DFT results

Within r2SCAN, Nd2Co2SiC in Immm, no. 71 is found to have a ΔH_f of -0.4 eV per atom.